Computed values

InF3 + CH3SH → In(CH3S)F2 + HF (gas-phase protonolysis) | ωB97M-V//ωB97X-D3(BJ) | ΔH of reaction at 298 K -44.2 kJ/mol | ΔrG(100 °C, 1 bar) -40.1 kJ/mol | ΔrG(200 °C, 1 bar) -38.4 kJ/mol | ΔrG(300 °C, 1 bar) -36.7 kJ/mol | ΔrG(400 °C, 1 bar) -35.0 kJ/mol
gas-phase reaction Ru(cyclo[CHCHCHCHN])(EtCp) + Si(O)(OSiH3)3 → Ru(cyclo[C(CHCH3)CHCHCHCH])(cyclo[CHCHCHCHN]) + Si(OH)(OSiH3)3, second reactant: a molecular model of a non-bridging oxygen, which is an Si-O radical; surface modeled: silica | r²SCAN-D4//ωB97X-D3(BJ) (remark: not checked against measurements) | ΔH of reaction at 298 K -137.5 kJ/mol